Computed values

| formula | system | method | remark | result |
|---|---|---|---|---|
| La atom inserted into amorphous Ru50Ta50 | inserted into the largest voids, then relaxed, average over sites | PBEsol on r2SCAN geometries | not checked against measurements; a learned potential made the glass; other atoms move most in some hops | solution energy at the easiest hop's saddle (against bulk La) 3.48 eV |
| Hf atom inserted into amorphous Ru50Ta50 | inserted into the largest voids, then relaxed, average over sites | PBEsol on r2SCAN geometries | not checked against measurements; a learned potential made the glass; some hops end in hardly any well | solution energy at the easiest hop's saddle (against bulk Hf) 1.94 eV |
| an extra Rh atom in amorphous Ni50Ta50 | relaxed from the largest voids, mean over sites | RPBE on r2SCAN geometries | not checked against measurements; a learned potential made the glass; other atoms move most in some hops | solution energy at the easiest hop's saddle (against bulk Rh) 1.04 eV |